Co₃NiSi₈ [Pm-3m, No. 221] was studied in r²SCAN, where its line resistivity at 8 nm linewidth and 300 K (square cross-section, r2SCAN with any spin-orbit coupling correction) equals 23.3 uOhm cm, its Drude relaxation time at 300 K equals 16.4 fs, its Ziman resistivity ρ_e-ph at T = 77 K (r²SCAN plus SOC correction, if any) equals 0.70 uOhm cm, its r2SCAN plasma frequency equals 5.91 eV, its d ln ρ_e-ph/dT at T = 300 K (r2SCAN, SOC-corrected where applicable) equals 0.423 % per K and its resistivity anisotropy ρ_max/ρ_min (r2SCAN, with any spin-orbit correction) equals 1.00.

YMg3Rh [P21/m] was studied in r²SCAN, where its line resistivity at 8 nm linewidth and 300 K (square cross-section, r2SCAN with any spin-orbit coupling correction) equals 37.4 uOhm cm, its r2SCAN Drude scattering time τ of electrons at 300 K, including any SOC correction equals 16.7 fs, its Ziman resistivity ρ_e-ph at T = 77 K (r²SCAN plus SOC correction, if any) equals 3.38 uOhm cm, its ω_p (r2SCAN + SOC correction, if any) equals 3.80 eV, its phonon-limited (1/ρ)(dρ/dT) at T = 300 K equals 0.361 % per K and its resistivity anisotropy ρ_max/ρ_min (r2SCAN, with any spin-orbit correction) equals 1.52.

rock-salt InAs [Fm-3m] was studied in r²SCAN, where its line resistivity at 8 nm linewidth and 300 K (square cross-section, r2SCAN with any spin-orbit coupling correction) equals 42.5 uOhm cm, its r2SCAN Drude scattering time τ of electrons at 300 K, including any SOC correction equals 3.1 fs, its resistivity due to phonon scattering at 77 K, calculated with Ziman's formula equals 7.11 uOhm cm, its ω_p (r2SCAN + SOC correction, if any) equals 6.79 eV, its d ln ρ_e-ph/dT at T = 300 K (r2SCAN, SOC-corrected where applicable) equals 0.344 % per K and its resistivity anisotropy ρ_max/ρ_min (r2SCAN, with any spin-orbit correction) equals 1.00.

MAX-phase Ti₂GaN was studied in r²SCAN, where its line resistivity at 8 nm linewidth and 300 K (square cross-section, r2SCAN with any spin-orbit coupling correction) equals 33.7 uOhm cm, its r2SCAN Drude scattering time τ of electrons at 300 K, including any SOC correction equals 15.7 fs, its resistivity due to phonon scattering at 77 K, calculated with Ziman's formula equals 2.07 uOhm cm, its ω_p (r2SCAN + SOC correction, if any) equals 3.77 eV, its d ln ρ_e-ph/dT at T = 300 K (r2SCAN, SOC-corrected where applicable) equals 0.423 % per K and its resistivity anisotropy ρ_max/ρ_min (r2SCAN, with any spin-orbit correction) equals 1.14.

Ti4AgIn [Cmmm] was studied in r²SCAN, where its line resistivity at 8 nm linewidth and 300 K (square cross-section, r2SCAN with any spin-orbit coupling correction) equals 57.7 uOhm cm, its r2SCAN Drude scattering time τ of electrons at 300 K, including any SOC correction equals 12.9 fs, its Ziman resistivity ρ_e-ph at T = 77 K (r²SCAN plus SOC correction, if any) equals 4.40 uOhm cm, its ω_p (r2SCAN + SOC correction, if any) equals 3.29 eV, its d ln ρ_e-ph/dT at T = 300 K (r2SCAN, SOC-corrected where applicable) equals 0.377 % per K and its resistivity anisotropy ρ_max/ρ_min (r2SCAN, with any spin-orbit correction) equals 1.04.

Within r²SCAN, Zr₄CN₃ [R-3m, No. 166] is found to have a line resistivity at 8 nm linewidth and 300 K (square cross-section, r2SCAN with any spin-orbit coupling correction) of 26.2 uOhm cm, a r2SCAN Drude scattering time τ of electrons at 300 K, including any SOC correction of 5.9 fs, a resistivity due to phonon scattering at 77 K, calculated with Ziman's formula of 1.47 uOhm cm, an ω_p (r2SCAN + SOC correction, if any) of 6.98 eV, a d ln ρ_e-ph/dT at T = 300 K (r2SCAN, SOC-corrected where applicable) of 0.437 % per K and a resistivity anisotropy ρ_max/ρ_min (r2SCAN, with any spin-orbit correction) of 1.29.

Ba₇LaRh₃ [Cm, No. 8] was studied in r²SCAN, where its line resistivity at 8 nm linewidth and 300 K (square cross-section, r2SCAN with any spin-orbit coupling correction) equals 87.7 uOhm cm, its r2SCAN Drude scattering time τ of electrons at 300 K, including any SOC correction equals 19.6 fs, its Ziman resistivity ρ_e-ph at T = 77 K (r²SCAN plus SOC correction, if any) equals 12.42 uOhm cm, its ω_p (r2SCAN + SOC correction, if any) equals 2.17 eV, its d ln ρ_e-ph/dT at T = 300 K (r2SCAN, SOC-corrected where applicable) equals 0.338 % per K and its electrical resistivity anisotropy ratio (max/min) equals 1.39.

Ti3AlO [Cmcm] was studied in r²SCAN, where its line resistivity at 8 nm linewidth and 300 K (square cross-section, r2SCAN with any spin-orbit coupling correction) equals 33.5 uOhm cm, its r2SCAN Drude scattering time τ of electrons at 300 K, including any SOC correction equals 10.9 fs, its Ziman resistivity ρ_e-ph at T = 77 K (r²SCAN plus SOC correction, if any) equals 4.82 uOhm cm, its r2SCAN plasma frequency equals 3.02 eV, its d ln ρ_e-ph/dT at T = 300 K (r2SCAN, SOC-corrected where applicable) equals 0.401 % per K and its resistivity anisotropy ρ_max/ρ_min (r2SCAN, with any spin-orbit correction) equals 3.87.

Within r²SCAN, NbV₂C₂ [R-3m, No. 166] is found to have a line resistivity at 8 nm linewidth and 300 K (square cross-section, r2SCAN with any spin-orbit coupling correction) of 30.3 uOhm cm, a r2SCAN Drude scattering time τ of electrons at 300 K, including any SOC correction of 12.6 fs, a Ziman resistivity ρ_e-ph at T = 77 K (r²SCAN plus SOC correction, if any) of 1.13 uOhm cm, an ω_p (r2SCAN + SOC correction, if any) of 4.76 eV, a d ln ρ_e-ph/dT at T = 300 K (r2SCAN, SOC-corrected where applicable) of 0.467 % per K and a resistivity anisotropy ρ_max/ρ_min (r2SCAN, with any spin-orbit correction) of 1.09.

Within r²SCAN, ZrCu₂Si₂ [I4/mmm, No. 139] is found to have a line resistivity at 8 nm linewidth and 300 K (square cross-section, r2SCAN with any spin-orbit coupling correction) of 65.9 uOhm cm, a r2SCAN Drude scattering time τ of electrons at 300 K, including any SOC correction of 20.9 fs, a Ziman resistivity ρ_e-ph at T = 77 K (r²SCAN plus SOC correction, if any) of 3.54 uOhm cm, an ω_p (r2SCAN + SOC correction, if any) of 3.00 eV, a phonon-limited (1/ρ)(dρ/dT) at T = 300 K of 0.379 % per K and a resistivity anisotropy ρ_max/ρ_min (r2SCAN, with any spin-orbit correction) of 1.20.

Within r²SCAN, Zr2Mo2C3 [R-3m] (spin-orbit: if heavy) is found to have a line resistivity at 8 nm linewidth and 300 K (square cross-section, r2SCAN with any spin-orbit coupling correction) of 42.5 uOhm cm.

Within r²SCAN, Mg₂Ni₃P [R-3m, No. 166] is found to have a line resistivity at 8 nm linewidth and 300 K (square cross-section, r2SCAN with any spin-orbit coupling correction) of 14.6 uOhm cm, a r2SCAN Drude scattering time τ of electrons at 300 K, including any SOC correction of 12.0 fs, a resistivity due to phonon scattering at 77 K, calculated with Ziman's formula of 1.72 uOhm cm, an ω_p (r2SCAN + SOC correction, if any) of 5.04 eV, a d ln ρ_e-ph/dT at T = 300 K (r2SCAN, SOC-corrected where applicable) of 0.388 % per K and a resistivity anisotropy ρ_max/ρ_min (r2SCAN, with any spin-orbit correction) of 2.80.

NaCu₃As₂ [C2/m, No. 12] was studied in r²SCAN, where its line resistivity at 8 nm linewidth and 300 K (square cross-section, r2SCAN with any spin-orbit coupling correction) equals 20.7 uOhm cm, its r2SCAN Drude scattering time τ of electrons at 300 K, including any SOC correction equals 14.0 fs, its resistivity due to phonon scattering at 77 K, calculated with Ziman's formula equals 4.70 uOhm cm, its ω_p (r2SCAN + SOC correction, if any) equals 3.71 eV, its d ln ρ_e-ph/dT at T = 300 K (r2SCAN, SOC-corrected where applicable) equals 0.352 % per K and its resistivity anisotropy ρ_max/ρ_min (r2SCAN, with any spin-orbit correction) equals 8.10.

ZrNbAg [P4/nmm, No. 129] was studied in r²SCAN, where its line resistivity at 8 nm linewidth and 300 K (square cross-section, r2SCAN with any spin-orbit coupling correction) equals 32.9 uOhm cm, its r2SCAN Drude scattering time τ of electrons at 300 K, including any SOC correction equals 7.5 fs, its Ziman resistivity ρ_e-ph at T = 77 K (r²SCAN plus SOC correction, if any) equals 4.55 uOhm cm, its ω_p (r2SCAN + SOC correction, if any) equals 4.81 eV, its phonon-limited (1/ρ)(dρ/dT) at T = 300 K equals 0.358 % per K and its resistivity anisotropy ρ_max/ρ_min (r2SCAN, with any spin-orbit correction) equals 1.65.

Within r²SCAN, MgZrAg [P4/nmm, No. 129] is found to have a line resistivity at 8 nm linewidth and 300 K (square cross-section, r2SCAN with any spin-orbit coupling correction) of 19.7 uOhm cm, a r2SCAN Drude scattering time τ of electrons at 300 K, including any SOC correction of 20.6 fs, a Ziman resistivity ρ_e-ph at T = 77 K (r²SCAN plus SOC correction, if any) of 1.87 uOhm cm, an ω_p (r2SCAN + SOC correction, if any) of 4.78 eV, a d ln ρ_e-ph/dT at T = 300 K (r2SCAN, SOC-corrected where applicable) of 0.356 % per K and a resistivity anisotropy ρ_max/ρ_min (r2SCAN, with any spin-orbit correction) of 1.48.

AlZr₃N₂ [P6₃/mmc, No. 194] was studied in r²SCAN, where its line resistivity at 8 nm linewidth and 300 K (square cross-section, r2SCAN with any spin-orbit coupling correction) equals 83.6 uOhm cm, its r2SCAN Drude scattering time τ of electrons at 300 K, including any SOC correction equals 10.3 fs, its Ziman resistivity ρ_e-ph at T = 77 K (r²SCAN plus SOC correction, if any) equals 6.22 uOhm cm, its ω_p (r2SCAN + SOC correction, if any) equals 2.72 eV, its d ln ρ_e-ph/dT at T = 300 K (r2SCAN, SOC-corrected where applicable) equals 0.419 % per K and its resistivity anisotropy ρ_max/ρ_min (r2SCAN, with any spin-orbit correction) equals 1.14.

rock-salt ScC [Fm-3m, No. 225] (spin-orbit: if heavy) was studied in r²SCAN, where its line resistivity at 8 nm linewidth and 300 K (square cross-section, r2SCAN with any spin-orbit coupling correction) equals 16.6 uOhm cm.

Ti₃RhC₂ [P6₃/mmc, No. 194] was studied in r²SCAN, where its line resistivity at 8 nm linewidth and 300 K (square cross-section, r2SCAN with any spin-orbit coupling correction) equals 26.1 uOhm cm, its Drude relaxation time at 300 K equals 19.3 fs, its Ziman resistivity ρ_e-ph at T = 77 K (r²SCAN plus SOC correction, if any) equals 2.43 uOhm cm, its r2SCAN plasma frequency equals 3.82 eV, its d ln ρ_e-ph/dT at T = 300 K (r2SCAN, SOC-corrected where applicable) equals 0.398 % per K and its resistivity anisotropy ρ_max/ρ_min (r2SCAN, with any spin-orbit correction) equals 2.20.

Er₃Rh₃Ga₈ [Immm, No. 71] was studied in r²SCAN, where its line resistivity at 8 nm linewidth and 300 K (square cross-section, r2SCAN with any spin-orbit coupling correction) equals 65.8 uOhm cm, its Drude relaxation time at 300 K equals 7.69 fs, its Ziman resistivity ρ_e-ph at T = 77 K (r²SCAN plus SOC correction, if any) equals 11.09 uOhm cm, its r2SCAN plasma frequency equals 3.21 eV, its d ln ρ_e-ph/dT at T = 300 K (r2SCAN, SOC-corrected where applicable) equals 0.354 % per K and its resistivity anisotropy ρ_max/ρ_min (r2SCAN, with any spin-orbit correction) equals 2.41.

ScMoB4 [Pmma] (spin-orbit: if heavy) was studied in r²SCAN, where its line resistivity at 8 nm linewidth and 300 K (square cross-section, r2SCAN with any spin-orbit coupling correction) equals 30.6 uOhm cm.

Zr4Ga3Ge [Pmm2] was studied in r²SCAN, where its line resistivity at 8 nm linewidth and 300 K (square cross-section, r2SCAN with any spin-orbit coupling correction) equals 21.0 uOhm cm, its r2SCAN Drude scattering time τ of electrons at 300 K, including any SOC correction equals 14.1 fs, its resistivity due to phonon scattering at 77 K, calculated with Ziman's formula equals 3.22 uOhm cm, its ω_p (r2SCAN + SOC correction, if any) equals 3.91 eV, its d ln ρ_e-ph/dT at T = 300 K (r2SCAN, SOC-corrected where applicable) equals 0.367 % per K and its resistivity anisotropy ρ_max/ρ_min (r2SCAN, with any spin-orbit correction) equals 3.19.

CaY2Se3 [P-3m1] was studied in r²SCAN, where its line resistivity at 8 nm linewidth and 300 K (square cross-section, r2SCAN with any spin-orbit coupling correction) equals 72.1 uOhm cm, its r2SCAN Drude scattering time τ of electrons at 300 K, including any SOC correction equals 7.0 fs, its resistivity due to phonon scattering at 77 K, calculated with Ziman's formula equals 13.73 uOhm cm, its ω_p (r2SCAN + SOC correction, if any) equals 3.11 eV, its d ln ρ_e-ph/dT at T = 300 K (r2SCAN, SOC-corrected where applicable) equals 0.349 % per K and its resistivity anisotropy ρ_max/ρ_min (r2SCAN, with any spin-orbit correction) equals 6.38.

Within r²SCAN, Nb₃Cu [P4/nmm, No. 129] is found to have a line resistivity at 8 nm linewidth and 300 K (square cross-section, r2SCAN with any spin-orbit coupling correction) of 28.9 uOhm cm, a r2SCAN Drude scattering time τ of electrons at 300 K, including any SOC correction of 6.4 fs, a Ziman resistivity ρ_e-ph at T = 77 K (r²SCAN plus SOC correction, if any) of 3.97 uOhm cm, an ω_p (r2SCAN + SOC correction, if any) of 5.53 eV, a d ln ρ_e-ph/dT at T = 300 K (r2SCAN, SOC-corrected where applicable) of 0.361 % per K and a resistivity anisotropy ρ_max/ρ_min (r2SCAN, with any spin-orbit correction) of 2.13.

ScMg₈ [I4/mmm, No. 139] was studied in r²SCAN, where its line resistivity at 8 nm linewidth and 300 K (square cross-section, r2SCAN with any spin-orbit coupling correction) equals 24.1 uOhm cm, its r2SCAN Drude scattering time τ of electrons at 300 K, including any SOC correction equals 18.3 fs, its Ziman resistivity ρ_e-ph at T = 77 K (r²SCAN plus SOC correction, if any) equals 1.56 uOhm cm, its ω_p (r2SCAN + SOC correction, if any) equals 4.87 eV, its d ln ρ_e-ph/dT at T = 300 K (r2SCAN, SOC-corrected where applicable) equals 0.371 % per K and its electrical resistivity anisotropy ratio (max/min) equals 1.39.